Relaxed structures from a DFT study of BH3 adsorbed on Ir(211) precovered with 1.6 acac per nm²

They can include metastable forms and reference structures, such as a clean host or a free molecule. Learned potentials proposed many of the starting structures, and made any amorphous part.

A slab (BC15H24Ir120O6), relaxed in rev-vdW-DF2 with the first 60 atoms held:
166
Lattice="13.643 0 0 -2.7286 13.3674 0 0 0 27.5" pbc="T T F"
Ir 6.822 0 6
Ir -0.273 1.337 6
Ir 6.276 2.674 6
Ir -0.819 4.01 6
Ir 5.73 5.347 6
Ir -1.364 6.684 6
Ir 5.184 8.02 6
Ir -1.91 9.357 6
Ir 4.639 10.694 6
Ir -2.456 12.031 6
Ir 2.183 0.446 6.788
Ir 8.732 1.782 6.788
Ir 1.637 3.119 6.788
Ir 8.186 4.456 6.788
Ir 1.091 5.792 6.788
Ir 7.64 7.129 6.788
Ir 0.546 8.466 6.788
Ir 7.094 9.803 6.788
Ir 0 11.139 6.788
Ir 6.549 12.476 6.788
Ir 11.187 0.891 7.575
Ir 4.093 2.228 7.575
Ir 10.642 3.565 7.575
Ir 3.547 4.901 7.575
Ir 10.096 6.238 7.575
Ir 3.002 7.575 7.575
Ir 9.55 8.912 7.575
Ir 2.456 10.248 7.575
Ir 9.004 11.585 7.575
Ir 1.91 12.922 7.575
Ir 0 0 8.363
Ir 6.549 1.337 8.363
Ir -0.546 2.674 8.363
Ir 6.003 4.01 8.363
Ir -1.091 5.347 8.363
Ir 5.457 6.684 8.363
Ir -1.637 8.02 8.363
Ir 4.912 9.357 8.363
Ir -2.183 10.694 8.363
Ir 4.366 12.031 8.363
Ir 9.004 0.446 9.151
Ir 1.91 1.782 9.151
Ir 8.459 3.119 9.151
Ir 1.364 4.456 9.151
Ir 7.913 5.792 9.151
Ir 0.819 7.129 9.151
Ir 7.367 8.466 9.151
Ir 0.273 9.803 9.151
Ir 6.822 11.139 9.151
Ir -0.273 12.476 9.151
Ir 4.366 0.891 9.938
Ir 10.914 2.228 9.938
Ir 3.82 3.565 9.938
Ir 10.369 4.901 9.938
Ir 3.274 6.238 9.938
Ir 9.823 7.575 9.938
Ir 2.729 8.912 9.938
Ir 9.277 10.248 9.938
Ir 2.183 11.585 9.938
Ir 8.732 12.922 9.938
Ir 13.346 1.335 10.711
Ir 6.24 2.664 10.721
Ir 12.803 4.007 10.71
Ir 5.702 5.346 10.714
Ir 12.248 6.673 10.712
Ir 5.151 8.014 10.721
Ir 11.704 9.359 10.71
Ir 4.607 10.689 10.721
Ir 11.157 12.025 10.706
Ir 4.065 13.365 10.719
Ir 6.521 12.472 11.449
Ir 2.154 0.443 11.456
Ir 8.7 1.782 11.458
Ir 1.623 3.116 11.451
Ir 8.153 4.45 11.465
Ir 1.064 5.794 11.46
Ir 7.619 7.123 11.458
Ir 0.492 8.456 11.463
Ir 7.059 9.798 11.468
Ir -0.026 11.136 11.455
Ir 11.188 0.896 12.261
Ir 10.654 3.563 12.298
Ir 3.559 4.906 12.278
Ir 10.115 6.206 12.308
Ir 2.999 7.579 12.335
Ir 9.564 8.912 12.264
Ir 2.451 10.241 12.271
Ir 9.01 11.613 12.295
Ir 1.916 12.927 12.298
Ir 4.099 2.226 12.351
Ir 13.63 0 13.105
Ir -0.529 2.672 13.109
Ir 5.99 4.01 13.081
Ir -1.069 5.341 13.119
Ir 5.479 6.684 13.113
Ir 4.919 9.361 13.111
Ir -2.176 10.706 13.127
Ir 4.377 12.026 13.115
Ir 6.568 1.335 13.153
Ir 11.997 8.011 13.209
Ir 1.346 4.441 13.745
Ir 8.967 0.423 13.761
Ir 1.903 1.783 13.777
Ir 8.404 3.135 13.77
Ir 7.903 5.805 13.789
Ir 0.807 7.137 13.794
Ir 7.352 8.459 13.79
Ir 0.228 9.792 13.77
Ir 6.828 11.152 13.788
Ir -0.337 12.495 13.765
Ir 10.838 2.205 14.534
Ir 9.179 10.232 14.504
Ir 2.092 11.56 14.537
Ir 4.31 0.853 14.561
Ir 10.308 4.871 14.553
Ir 3.218 6.237 14.581
Ir 9.744 7.582 14.553
Ir 2.64 8.917 14.579
Ir 8.654 12.906 14.581
Ir 3.726 3.537 14.656
B 11.924 8.008 15.408
H -1.508 9.091 15.93
O 5.338 4.063 16.017
H -1.179 7.064 15.952
H 10.516 7.84 16.007
H 0.198 2.068 16.264
O 11.875 0.268 16.393
C 11.742 1.625 16.384
O 2.701 4.022 16.401
O 3.061 9.608 16.431
C 2.922 10.966 16.421
H 5.015 11.419 16.351
C 4.088 6.031 16.529
H 7.06 6.325 16.538
O 4.208 0.527 16.628
C 10.365 2.154 16.589
O 10.285 4.563 16.628
C 5.276 5.204 16.562
C 2.778 5.354 16.562
C 1.536 11.483 16.579
H 12.838 3.454 16.77
H 3.993 12.798 16.848
H 9.659 1.379 16.916
C 12.963 2.365 16.858
H 0.687 5.7 16.909
H 0.821 10.698 16.861
C 4.127 11.71 16.93
H 4.157 6.998 17.036
C 10.134 3.455 17.216
C 1.236 12.781 17.179
C 6.504 5.691 17.26
C 1.655 5.95 17.368
H 1.746 7.042 17.432
H 7.153 4.847 17.524
H 13.159 2.102 17.913
H 4.299 11.438 17.987
H 6.269 6.307 18.137
H -0.523 12.532 18.335
H 1.677 5.521 18.386
C 0.532 12.815 18.501
C 9.669 3.488 18.641
H 8.68 3.004 18.712
H 3.287 0.459 18.923
H 9.596 4.521 19.001
H 0.957 12.083 19.204
H 10.35 2.908 19.283

A slab (BC15H24Ir120O6), relaxed in rev-vdW-DF2 with the first 60 atoms held:
166
Lattice="13.643 0 0 -2.7286 13.3674 0 0 0 27.5" pbc="T T F"
Ir 6.822 0 6
Ir -0.273 1.337 6
Ir 6.276 2.674 6
Ir -0.819 4.01 6
Ir 5.73 5.347 6
Ir -1.364 6.684 6
Ir 5.184 8.02 6
Ir -1.91 9.357 6
Ir 4.639 10.694 6
Ir -2.456 12.031 6
Ir 2.183 0.446 6.788
Ir 8.732 1.782 6.788
Ir 1.637 3.119 6.788
Ir 8.186 4.456 6.788
Ir 1.091 5.792 6.788
Ir 7.64 7.129 6.788
Ir 0.546 8.466 6.788
Ir 7.094 9.803 6.788
Ir 0 11.139 6.788
Ir 6.549 12.476 6.788
Ir 11.187 0.891 7.575
Ir 4.093 2.228 7.575
Ir 10.642 3.565 7.575
Ir 3.547 4.901 7.575
Ir 10.096 6.238 7.575
Ir 3.002 7.575 7.575
Ir 9.55 8.912 7.575
Ir 2.456 10.248 7.575
Ir 9.004 11.585 7.575
Ir 1.91 12.922 7.575
Ir 0 0 8.363
Ir 6.549 1.337 8.363
Ir -0.546 2.674 8.363
Ir 6.003 4.01 8.363
Ir -1.091 5.347 8.363
Ir 5.457 6.684 8.363
Ir -1.637 8.02 8.363
Ir 4.912 9.357 8.363
Ir -2.183 10.694 8.363
Ir 4.366 12.031 8.363
Ir 9.004 0.446 9.151
Ir 1.91 1.782 9.151
Ir 8.459 3.119 9.151
Ir 1.364 4.456 9.151
Ir 7.913 5.792 9.151
Ir 0.819 7.129 9.151
Ir 7.367 8.466 9.151
Ir 0.273 9.803 9.151
Ir 6.822 11.139 9.151
Ir -0.273 12.476 9.151
Ir 4.366 0.891 9.938
Ir 10.914 2.228 9.938
Ir 3.82 3.565 9.938
Ir 10.369 4.901 9.938
Ir 3.274 6.238 9.938
Ir 9.823 7.575 9.938
Ir 2.729 8.912 9.938
Ir 9.277 10.248 9.938
Ir 2.183 11.585 9.938
Ir 8.732 12.922 9.938
Ir 13.351 1.339 10.712
Ir 6.242 2.668 10.713
Ir 12.8 4.011 10.724
Ir 5.7 5.348 10.718
Ir 12.261 6.674 10.713
Ir 5.16 8.014 10.72
Ir 11.711 9.353 10.714
Ir 4.618 10.688 10.709
Ir 11.167 12.028 10.711
Ir 4.066 13.363 10.704
Ir 2.168 0.438 11.45
Ir 8.691 1.774 11.462
Ir 1.606 3.131 11.487
Ir 8.147 4.448 11.463
Ir 1.063 5.794 11.514
Ir 7.609 7.127 11.456
Ir 0.513 8.454 11.469
Ir 7.062 9.798 11.452
Ir -0.028 11.117 11.469
Ir 6.527 12.478 11.452
Ir 11.198 0.895 12.297
Ir 4.107 2.218 12.316
Ir 10.656 3.531 12.305
Ir 3.544 4.905 12.29
Ir 10.102 6.237 12.266
Ir 9.556 8.944 12.303
Ir 2.434 10.217 12.299
Ir 9.01 11.591 12.261
Ir 1.914 12.919 12.254
Ir 2.989 7.593 12.362
Ir 0.012 0.02 13.116
Ir 6.534 1.338 13.125
Ir -0.533 2.655 13.121
Ir 6.008 4.013 13.115
Ir 12.537 5.312 13.109
Ir 5.47 6.692 13.124
Ir 11.95 8.014 13.132
Ir 4.925 9.353 13.109
Ir 11.444 10.728 13.096
Ir 4.391 12.038 13.093
Ir 8.949 0.461 13.768
Ir 1.933 1.759 13.775
Ir 8.438 3.118 13.784
Ir 1.349 4.437 13.846
Ir 7.884 5.79 13.78
Ir 7.373 8.476 13.788
Ir 6.784 11.125 13.755
Ir -0.316 12.49 13.754
Ir 0.783 7.128 13.875
Ir 0.215 9.84 13.917
Ir 3.812 3.541 14.545
Ir 10.254 4.903 14.508
Ir 9.708 7.519 14.527
Ir 2.172 11.617 14.502
Ir 8.642 12.903 14.532
Ir 4.303 0.848 14.597
Ir 10.847 2.225 14.562
Ir 3.238 6.213 14.597
Ir 2.798 8.964 14.609
Ir 9.194 10.241 14.589
B -0.731 8.237 15.002
H 0.245 7.047 15.419
H -0.199 10.13 15.429
O 0.863 4.384 15.942
H -1.217 8.217 16.104
H 5.608 10.556 16.25
H -2.065 12.892 16.244
H 4.023 12.274 16.346
O 9.676 10.997 16.398
C 3.154 11.606 16.376
C 9.513 12.351 16.392
O 4.567 0.25 16.508
O 3.931 3.926 16.495
C 3.495 10.168 16.483
O 10.771 1.888 16.631
C 3.885 5.276 16.55
H 5.996 5.669 16.566
C 2.583 5.955 16.602
H 5.213 8.853 16.568
C 1.863 12.245 16.579
C 8.12 12.845 16.583
O 2.597 9.216 16.674
H 13.265 0.839 16.843
C 1.351 5.171 16.787
C 4.939 9.885 16.813
H 7.435 12.047 16.901
C 10.709 13.122 16.878
H -0.216 11.986 17.061
C 10.545 0.771 17.184
C 5.105 5.9 17.169
H 2.595 6.893 17.172
H 4.999 6.986 17.26
H 0.815 10.56 17.426
C 0.767 11.656 17.42
H 5.096 10.061 17.894
H 10.941 12.817 17.914
H -0.24 4.644 18.125
C 0.618 5.325 18.085
H 5.25 5.463 18.173
H 0.265 6.367 18.165
H 8.793 0.573 18.364
C 9.863 0.8 18.518
H 0.893 12.028 18.452
H 1.297 5.15 18.933
H 9.936 1.799 18.964
H 10.267 0.037 19.198

A slab (BC15H24Ir120O6), relaxed in rev-vdW-DF2 with the first 60 atoms held:
166
Lattice="13.643 0 0 -2.7286 13.3674 0 0 0 27.5" pbc="T T F"
Ir 6.822 0 6
Ir -0.273 1.337 6
Ir 6.276 2.674 6
Ir -0.819 4.01 6
Ir 5.73 5.347 6
Ir -1.364 6.684 6
Ir 5.184 8.02 6
Ir -1.91 9.357 6
Ir 4.639 10.694 6
Ir -2.456 12.031 6
Ir 2.183 0.446 6.788
Ir 8.732 1.782 6.788
Ir 1.637 3.119 6.788
Ir 8.186 4.456 6.788
Ir 1.091 5.792 6.788
Ir 7.64 7.129 6.788
Ir 0.546 8.466 6.788
Ir 7.094 9.803 6.788
Ir 0 11.139 6.788
Ir 6.549 12.476 6.788
Ir 11.187 0.891 7.575
Ir 4.093 2.228 7.575
Ir 10.642 3.565 7.575
Ir 3.547 4.901 7.575
Ir 10.096 6.238 7.575
Ir 3.002 7.575 7.575
Ir 9.55 8.912 7.575
Ir 2.456 10.248 7.575
Ir 9.004 11.585 7.575
Ir 1.91 12.922 7.575
Ir 0 0 8.363
Ir 6.549 1.337 8.363
Ir -0.546 2.674 8.363
Ir 6.003 4.01 8.363
Ir -1.091 5.347 8.363
Ir 5.457 6.684 8.363
Ir -1.637 8.02 8.363
Ir 4.912 9.357 8.363
Ir -2.183 10.694 8.363
Ir 4.366 12.031 8.363
Ir 9.004 0.446 9.151
Ir 1.91 1.782 9.151
Ir 8.459 3.119 9.151
Ir 1.364 4.456 9.151
Ir 7.913 5.792 9.151
Ir 0.819 7.129 9.151
Ir 7.367 8.466 9.151
Ir 0.273 9.803 9.151
Ir 6.822 11.139 9.151
Ir -0.273 12.476 9.151
Ir 4.366 0.891 9.938
Ir 10.914 2.228 9.938
Ir 3.82 3.565 9.938
Ir 10.369 4.901 9.938
Ir 3.274 6.238 9.938
Ir 9.823 7.575 9.938
Ir 2.729 8.912 9.938
Ir 9.277 10.248 9.938
Ir 2.183 11.585 9.938
Ir 8.732 12.922 9.938
Ir 13.351 1.332 10.715
Ir 6.254 2.671 10.71
Ir 12.803 4.005 10.715
Ir 5.706 5.344 10.715
Ir 12.259 6.679 10.709
Ir 5.147 8.005 10.715
Ir 11.716 9.359 10.715
Ir 4.611 10.691 10.711
Ir 11.157 12.032 10.719
Ir 4.062 13.362 10.714
Ir 2.147 0.455 11.472
Ir 8.691 1.778 11.463
Ir 1.606 3.117 11.479
Ir 8.157 4.451 11.451
Ir 1.065 5.773 11.481
Ir 7.607 7.121 11.456
Ir 0.537 8.46 11.459
Ir 7.058 9.791 11.457
Ir -0.031 11.147 11.467
Ir 6.526 12.47 11.454
Ir 11.195 0.892 12.269
Ir 4.075 2.229 12.273
Ir 10.643 3.599 12.31
Ir 3.532 4.888 12.304
Ir 10.094 6.241 12.276
Ir 3.007 7.565 12.342
Ir 9.557 8.906 12.26
Ir 2.469 10.254 12.273
Ir 9.024 11.551 12.295
Ir 1.912 12.93 12.321
Ir 6.552 1.336 13.117
Ir 13.058 2.668 13.134
Ir 6.009 4.005 13.105
Ir 12.525 5.377 13.077
Ir -1.616 8.031 13.096
Ir 4.903 9.356 13.078
Ir -2.184 10.696 13.148
Ir 4.388 12.024 13.108
Ir 10.897 13.33 13.109
Ir 5.481 6.676 13.153
Ir 0.259 9.795 13.745
Ir 8.976 0.441 13.779
Ir 8.444 3.119 13.784
Ir 7.887 5.777 13.768
Ir 0.817 7.156 13.779
Ir 7.321 8.468 13.761
Ir 6.826 11.126 13.777
Ir -0.285 12.475 13.782
Ir 1.865 1.721 13.931
Ir 1.301 4.512 13.938
Ir 10.797 2.173 14.523
Ir 9.788 7.584 14.526
Ir 8.615 12.921 14.509
Ir 4.343 0.888 14.577
Ir 3.803 3.554 14.561
Ir 10.287 4.889 14.574
Ir 3.281 6.231 14.565
Ir 9.19 10.235 14.594
Ir 2.133 11.582 14.578
Ir 2.648 8.894 14.652
B 0.385 2.877 14.988
H 1.571 1.238 15.427
H 0.84 4.846 15.433
O 4.266 9.421 16.001
H -0.019 2.793 16.117
H 6.851 3.313 16.253
C 10.867 7.788 16.328
H 11.584 8.619 16.343
O 4.83 1.583 16.415
C 4.741 2.945 16.401
O 1.628 9.371 16.406
O 10.998 5.377 16.49
C 9.46 8.234 16.533
O 9.271 9.587 16.515
C 3.012 11.383 16.524
C 3.39 3.516 16.623
O 3.31 5.93 16.638
C 4.204 10.559 16.551
C 1.702 10.707 16.558
H 5.9 4.741 16.75
H 5.817 11.913 16.698
C 11.438 6.532 16.792
C 5.992 3.65 16.852
H -0.134 6.943 16.946
H -0.389 11.049 16.906
H 2.665 2.764 16.962
H 7.455 7.667 17.029
H 3.084 12.351 17.029
C 3.177 4.828 17.242
H 6.197 10.273 17.299
C 5.422 11.048 17.265
H 8.67 6.401 17.366
C 8.478 7.482 17.39
C 0.578 11.302 17.365
H 0.67 12.395 17.428
C -0.952 6.598 17.609
H 6.189 3.393 17.908
H -0.699 5.606 18.004
H 5.176 11.405 18.276
H -1.034 7.339 18.418
H 8.55 7.845 18.43
H 0.601 10.876 18.384
C 2.73 4.878 18.671
H 1.75 4.378 18.759
H 2.642 5.916 19.013
H 3.427 4.32 19.315

A slab (BC15H24Ir120O6), relaxed in rev-vdW-DF2 with the first 60 atoms held:
166
Lattice="13.643 0 0 -2.7286 13.3674 0 0 0 27.5" pbc="T T F"
Ir 6.822 0 6
Ir -0.273 1.337 6
Ir 6.276 2.674 6
Ir -0.819 4.01 6
Ir 5.73 5.347 6
Ir -1.364 6.684 6
Ir 5.184 8.02 6
Ir -1.91 9.357 6
Ir 4.639 10.694 6
Ir -2.456 12.031 6
Ir 2.183 0.446 6.788
Ir 8.732 1.782 6.788
Ir 1.637 3.119 6.788
Ir 8.186 4.456 6.788
Ir 1.091 5.792 6.788
Ir 7.64 7.129 6.788
Ir 0.546 8.466 6.788
Ir 7.094 9.803 6.788
Ir 0 11.139 6.788
Ir 6.549 12.476 6.788
Ir 11.187 0.891 7.575
Ir 4.093 2.228 7.575
Ir 10.642 3.565 7.575
Ir 3.547 4.901 7.575
Ir 10.096 6.238 7.575
Ir 3.002 7.575 7.575
Ir 9.55 8.912 7.575
Ir 2.456 10.248 7.575
Ir 9.004 11.585 7.575
Ir 1.91 12.922 7.575
Ir 0 0 8.363
Ir 6.549 1.337 8.363
Ir -0.546 2.674 8.363
Ir 6.003 4.01 8.363
Ir -1.091 5.347 8.363
Ir 5.457 6.684 8.363
Ir -1.637 8.02 8.363
Ir 4.912 9.357 8.363
Ir -2.183 10.694 8.363
Ir 4.366 12.031 8.363
Ir 9.004 0.446 9.151
Ir 1.91 1.782 9.151
Ir 8.459 3.119 9.151
Ir 1.364 4.456 9.151
Ir 7.913 5.792 9.151
Ir 0.819 7.129 9.151
Ir 7.367 8.466 9.151
Ir 0.273 9.803 9.151
Ir 6.822 11.139 9.151
Ir -0.273 12.476 9.151
Ir 4.366 0.891 9.938
Ir 10.914 2.228 9.938
Ir 3.82 3.565 9.938
Ir 10.369 4.901 9.938
Ir 3.274 6.238 9.938
Ir 9.823 7.575 9.938
Ir 2.729 8.912 9.938
Ir 9.277 10.248 9.938
Ir 2.183 11.585 9.938
Ir 8.732 12.922 9.938
Ir 13.351 1.332 10.715
Ir 6.254 2.671 10.71
Ir 12.803 4.005 10.715
Ir 5.706 5.344 10.715
Ir 12.259 6.679 10.709
Ir 5.147 8.005 10.715
Ir 11.716 9.359 10.715
Ir 4.611 10.691 10.711
Ir 11.157 12.032 10.719
Ir 4.062 13.362 10.714
Ir 2.147 0.455 11.472
Ir 8.691 1.777 11.463
Ir 1.606 3.117 11.479
Ir 8.157 4.451 11.451
Ir 1.065 5.773 11.481
Ir 7.607 7.121 11.456
Ir 0.537 8.46 11.459
Ir 7.058 9.791 11.457
Ir -0.031 11.147 11.467
Ir 6.526 12.47 11.454
Ir 11.195 0.892 12.269
Ir 4.075 2.229 12.273
Ir 10.643 3.599 12.31
Ir 3.532 4.888 12.304
Ir 10.094 6.241 12.276
Ir 3.007 7.565 12.343
Ir 9.557 8.906 12.26
Ir 2.469 10.254 12.273
Ir 9.024 11.551 12.295
Ir 1.912 12.93 12.321
Ir 6.552 1.336 13.118
Ir 13.058 2.668 13.135
Ir 6.009 4.005 13.105
Ir 12.524 5.377 13.077
Ir -1.616 8.031 13.096
Ir 4.903 9.356 13.078
Ir -2.184 10.695 13.148
Ir 4.388 12.024 13.108
Ir 10.897 13.33 13.109
Ir 5.481 6.676 13.153
Ir 0.259 9.795 13.745
Ir 8.976 0.441 13.779
Ir 8.444 3.119 13.784
Ir 7.887 5.777 13.768
Ir 0.817 7.156 13.78
Ir 7.321 8.468 13.761
Ir 6.826 11.126 13.777
Ir -0.285 12.476 13.782
Ir 1.864 1.721 13.931
Ir 1.301 4.512 13.938
Ir 10.797 2.173 14.523
Ir 9.788 7.584 14.526
Ir 8.615 12.921 14.509
Ir 4.343 0.888 14.577
Ir 3.803 3.553 14.56
Ir 10.287 4.889 14.574
Ir 3.281 6.231 14.566
Ir 9.19 10.235 14.594
Ir 2.132 11.582 14.578
Ir 2.648 8.894 14.653
B 0.385 2.877 14.988
H 1.571 1.238 15.426
H 0.839 4.848 15.431
O 4.267 9.424 16
H -0.019 2.794 16.117
H 6.849 3.32 16.257
C 10.865 7.788 16.329
H 11.582 8.618 16.345
O 4.832 1.585 16.414
C 4.74 2.947 16.401
O 1.629 9.37 16.407
O 10.996 5.377 16.49
C 9.459 8.234 16.533
O 9.27 9.587 16.514
C 4.204 10.562 16.55
C 3.01 11.384 16.524
C 3.386 3.513 16.623
O 3.304 5.927 16.638
C 1.702 10.706 16.559
H 5.796 11.94 16.722
H 5.892 4.746 16.753
C 11.437 6.532 16.792
C 5.987 3.655 16.855
H -0.135 6.943 16.945
H -0.39 11.045 16.905
H 2.664 2.758 16.96
H 7.453 7.669 17.028
H 3.082 12.352 17.029
C 3.165 4.824 17.239
H 6.208 10.29 17.274
C 5.421 11.052 17.266
H 8.667 6.401 17.364
C 8.476 7.482 17.389
C 0.577 11.3 17.365
H 0.667 12.393 17.427
C -0.953 6.596 17.608
H 6.182 3.398 17.912
H -0.7 5.605 18.001
H 5.175 11.376 18.289
H -1.035 7.336 18.418
H 8.548 7.844 18.43
H 0.6 10.875 18.383
H 1.709 4.388 18.731
C 2.698 4.872 18.663
H 2.621 5.909 19.009
H 3.375 4.297 19.314

A slab (BC15H24Ir120O6), relaxed in rev-vdW-DF2 with the first 60 atoms held:
166
Lattice="13.643 0 0 -2.7286 13.3674 0 0 0 27.5" pbc="T T F"
Ir 6.822 0 6
Ir -0.273 1.337 6
Ir 6.276 2.674 6
Ir -0.819 4.01 6
Ir 5.73 5.347 6
Ir -1.364 6.684 6
Ir 5.184 8.02 6
Ir -1.91 9.357 6
Ir 4.639 10.694 6
Ir -2.456 12.031 6
Ir 2.183 0.446 6.788
Ir 8.732 1.782 6.788
Ir 1.637 3.119 6.788
Ir 8.186 4.456 6.788
Ir 1.091 5.792 6.788
Ir 7.64 7.129 6.788
Ir 0.546 8.466 6.788
Ir 7.094 9.803 6.788
Ir 0 11.139 6.788
Ir 6.549 12.476 6.788
Ir 11.187 0.891 7.575
Ir 4.093 2.228 7.575
Ir 10.642 3.565 7.575
Ir 3.547 4.901 7.575
Ir 10.096 6.238 7.575
Ir 3.002 7.575 7.575
Ir 9.55 8.912 7.575
Ir 2.456 10.248 7.575
Ir 9.004 11.585 7.575
Ir 1.91 12.922 7.575
Ir 0 0 8.363
Ir 6.549 1.337 8.363
Ir -0.546 2.674 8.363
Ir 6.003 4.01 8.363
Ir -1.091 5.347 8.363
Ir 5.457 6.684 8.363
Ir -1.637 8.02 8.363
Ir 4.912 9.357 8.363
Ir -2.183 10.694 8.363
Ir 4.366 12.031 8.363
Ir 9.004 0.446 9.151
Ir 1.91 1.782 9.151
Ir 8.459 3.119 9.151
Ir 1.364 4.456 9.151
Ir 7.913 5.792 9.151
Ir 0.819 7.129 9.151
Ir 7.367 8.466 9.151
Ir 0.273 9.803 9.151
Ir 6.822 11.139 9.151
Ir -0.273 12.476 9.151
Ir 4.366 0.891 9.938
Ir 10.914 2.228 9.938
Ir 3.82 3.565 9.938
Ir 10.369 4.901 9.938
Ir 3.274 6.238 9.938
Ir 9.823 7.575 9.938
Ir 2.729 8.912 9.938
Ir 9.277 10.248 9.938
Ir 2.183 11.585 9.938
Ir 8.732 12.922 9.938
Ir 13.342 1.332 10.708
Ir 6.245 2.663 10.717
Ir 12.794 4.009 10.708
Ir 5.703 5.343 10.717
Ir 12.255 6.685 10.703
Ir 5.149 8.013 10.717
Ir 11.712 9.357 10.718
Ir 4.611 10.692 10.719
Ir 11.158 12.023 10.708
Ir 4.065 13.361 10.722
Ir 2.152 0.44 11.449
Ir 8.702 1.78 11.463
Ir 1.586 3.108 11.466
Ir 8.162 4.448 11.459
Ir 1.067 5.791 11.456
Ir 7.603 7.119 11.461
Ir 0.525 8.477 11.481
Ir 7.056 9.796 11.463
Ir -0.033 11.128 11.49
Ir 6.526 12.473 11.462
Ir 11.202 0.892 12.265
Ir 4.082 2.222 12.283
Ir 10.65 3.601 12.31
Ir 3.547 4.898 12.267
Ir 10.098 6.242 12.276
Ir 3.016 7.567 12.321
Ir 9.554 8.906 12.265
Ir 2.457 10.253 12.287
Ir 9.023 11.56 12.3
Ir 1.921 12.937 12.328
Ir 13.636 -0.001 13.114
Ir 6.575 1.335 13.122
Ir 6.016 4.01 13.088
Ir -1.079 5.37 13.099
Ir 5.466 6.684 13.146
Ir -1.622 8.018 13.088
Ir 4.909 9.362 13.12
Ir 11.453 10.702 13.128
Ir 4.388 12.03 13.119
Ir -0.542 2.682 13.22
Ir 8.992 0.451 13.792
Ir 1.879 1.767 13.783
Ir 8.456 3.117 13.794
Ir 1.319 4.473 13.773
Ir 7.888 5.777 13.772
Ir 0.841 7.119 13.783
Ir 7.32 8.466 13.765
Ir 0.256 9.798 13.835
Ir 6.825 11.13 13.785
Ir -0.319 12.52 13.768
Ir 3.797 3.569 14.535
Ir 9.784 7.578 14.532
Ir 8.63 12.896 14.508
Ir 4.29 0.908 14.559
Ir 10.848 2.194 14.556
Ir 10.286 4.911 14.561
Ir 3.216 6.2 14.587
Ir 2.693 8.9 14.557
Ir 9.195 10.236 14.595
Ir 2.111 11.592 14.576
B 13.024 2.628 15.412
H -0.003 1.711 15.928
H 11.67 2.242 16.006
H -0.488 3.706 15.958
O -0.267 9.846 15.95
C 4.89 3.757 16.333
H 5.634 4.564 16.33
C 10.869 7.751 16.331
H 11.626 8.544 16.324
O 4.919 1.347 16.53
O 10.908 5.343 16.513
O 3.339 5.596 16.513
C 9.489 8.259 16.54
O 2.807 9.387 16.49
O 9.36 9.62 16.514
C 2.743 10.738 16.511
C 3.501 4.242 16.552
H 4.859 11.084 16.562
C 1.439 11.424 16.597
C 0.164 10.727 16.741
C 5.416 2.488 16.813
C 11.377 6.48 16.832
H 7.52 2.569 16.875
H -0.176 6.669 17.037
H 7.459 7.798 17.045
H 1.495 3.738 17.118
C 3.958 11.405 17.105
H 3.879 12.499 17.05
H 1.485 12.366 17.156
H 2.681 2.44 17.42
C 2.523 3.526 17.442
H 8.61 6.467 17.368
C 8.472 7.557 17.398
C 6.685 2.501 17.603
C -1.048 6.499 17.7
H -1.037 12.173 17.712
H -1.629 10.501 17.909
C -0.728 11.125 17.878
H 6.806 1.567 18.165
H -0.912 5.533 18.2
H 4.062 11.092 18.159
H 6.754 3.375 18.265
H -1.071 7.325 18.424
H 8.567 7.91 18.439
H 2.645 3.893 18.476
H -0.189 11.094 18.837
